We ran r²SCAN ΔSCF on r²SCAN+rVV10 geometries on a C atom (in C8H25HfN4; bonded to 3 H and N; C-N 1.45 Å; one of 4 alike) of reacted Hf(NMe2)4 (turned into C8H26HfN4O (with H2O from the slab, on Ge and O)) on OH- and H-passivated Ge(100)-2×1 (one of each per dimer, OH lining one side of the row and H the other) (coverage 0.78 per nm²) (remark: not checked against measurements; other products may be lower) and found that its C 1s core-level shift (CLS) vs. C bonded to 3 H and N in gas-phase TDMAH, averaged over 8 such atoms is -1.15 eV, its initial-state part of the C 1s shift relative to C bonded to 3 H and N in gaseous Hf(NMe2)4, a mean over 8 such atoms is 0.02 eV and its C 1s CLS final-state contribution (ref. C bonded to 3 H and N, gaseous Hf(NMe2)4, mean over 8 such atoms) is -1.17 eV. When Cu replacing Y in cubic O3Y2 (space group Ia-3) (on the Y site with 6 O neighbours at a mean 2.28 Å, net spin 2 μB at charge 0 and 1 μB at charge -1, in a metastable form at charge -1) is calculated with HSE06 + one-dimensional multiphonon theory (remark: the host also self-traps holes; other routes probably dominate; such values missed their lab check badly, and real capture can be far faster), the direct non-radiative multiphonon capture cross-section for holes at 300 K, defect initially in charge state -1 is 2.7e-15 cm², the direct non-radiative multiphonon capture cross-section for holes at 150 K, defect initially in charge state -1 is 2.3e-15 cm², the direct non-radiative multiphonon capture cross-section for holes at 450 K, defect initially in charge state -1 is 3.1e-15 cm², the direct multiphonon hole capture coefficient at 300 K for the defect in charge state -1 is 1.8e-08 cm³/s and the apparent activation energy Eσ for hole capture at charge -1, from the cross-section near 300 K is 0.01 eV. We ran r²SCAN ΔSCF on r²SCAN+rVV10 geometries on a C atom (bonded to 3 H and C; one of 4 alike) of intact adsorbed Zr(NEtMe)4 on ZrO2(-111) (monoclinic, hydroxylated, bridging OH at 4.5 nm⁻²) (coverage 0.75 per nm²) (remark: not checked against measurements; a bond of the surface opens) and found that its ΔBE(C 1s) relative to the C bonded to 3 H and C in gaseous tetrakis(ethylmethylamino)zirconium is -0.72 eV, its initial-state part of the C 1s shift (relative to C bonded to 3 H and C in gaseous Zr(NEtMe)4) is 0.31 eV and its final-state (screening) part of the C 1s shift (relative to C bonded to 3 H and C in gaseous Zr(NEtMe)4) is -1.03 eV. We ran r²SCAN on InP (F-43m) with F on 3.12% of the P sites (6.1×10²⁰ cm⁻³) (periodic array of neutral dopants, at the undoped r2SCAN+rVV10 lattice, site symmetry mm2) (remark: not checked against measurements; another form is close in energy, and other methods may prefer it) and found that its relative change in lattice parameter per unit dopant concentration is -3.86 Å^3 and its theoretical Eg(strained) − Eg(unstrained) for the dopant-induced lattice strain alone is 0.041 eV. We ran r²SCAN on mode I cleavage on (10-11) in AlN (space group P63mc) (wurtzite structure, cut between atomic planes 0.39 Å apart, with Al outermost on both sides) and found that its tensile stress across the cleavage plane when rigidly opened by 0.15 Å is 29.1 GPa, its tensile stress across the cleavage plane when rigidly opened by 0.3 Å is 45.7 GPa, its tensile stress across the cleavage plane when rigidly opened by 0.45 Å is 53.8 GPa, its tensile stress across the cleavage plane when rigidly opened by 0.6 Å is 56.4 GPa, its tensile stress across the cleavage plane when rigidly opened by 0.8 Å is 54.6 GPa and its tensile stress across the cleavage plane when rigidly opened by 1.05 Å is 48.0 GPa. When the band of the La-O stretch of OH bonded to La (one mode per cell) at the reacting site before the step La-O-H* + HfCl4 → La-O-HfCl3* + HCl (earlier: LaCp3 binds at O-H and loses Cp as CpH, then H2O replaces the grafted group's Cp with OH, releasing CpH (twice)) on α-cristobalite SiO2(101) with 4.9 single silanols per nm² (1.6 nm² cell) is calculated with rev-vdW-DF2 (remark: other bonds also changed, which the equation doesn't show), the average length of the bonds undergoing the stretching vibration is 2.146 angstrom. When P on Si's site next to a vacancy of Si in 3C-SiC (space group F-43m) (3C polytype, charge 0, spin 3/2, about Cs symmetry, nucleus: Si with 4 C at 1.84 to 1.90 Å, 3.72 Å from the atom with the most spin, mean of 2 alike) is calculated with HSE (remark: the isotropic part lacks core polarization), the Fermi-contact hyperfine coupling a for silicon-29 is 9.57 MHz and the anisotropic ²⁹Si hyperfine constant b (A∥ = a + 2b) is 0.17 MHz. We ran LAK on r²SCAN geometries on BN in the cubic F-43m structure with 1.56% of the N atoms replaced by O (1.3×10²¹ cm⁻³) (periodic array of neutral dopants, at the undoped r2SCAN lattice, no spin-orbit coupling) (remark: not checked against measurements) and found that its unfolded-band spectral weight at kF is 61 %, its O character of the band at the Fermi surface is 7.0 % and its projected weight of the undoped band on the atom to be replaced, at the Fermi surface is 0.6 %.